First-principles data

a ScGe2 (010) [Cmcm]/Ge (110) [Fd-3m] stack was studied in r²SCAN+rVV10 (remark: this method failed a lab check: work of separation), where its interface separation energy equals 2.03 J/m^2. the 2D heterostructure BN/GeI2 was studied in r²SCAN+rVV10 with HSE06 band edges, where its conduction-band offset (BN minus GeI2) equals 2.53 eV.